Simulation summary

Crystal & Symmetry & Case & Functional & Binding energy of an extra nickel atom to the host lattice [eV] & Effective volume of one added nickel atom [Å3] & net cell magnetic moment change ΔM for one added Ni atom [Bohr magnetons] \\
\hline
Nb₅Ge & Cmmm & nickel interstitial & DFT (r2SCAN) & -1.72 & 16.1 & 0.00 \\